{"compound": "SmCr2Mn5C2", "space_group": "Cmmm", "method": "DFT (PBE)", "cell parameter a [Å]": 12.32, "lattice constant b [Å]": 13.25, "lattice parameter c [Å]": 2.783}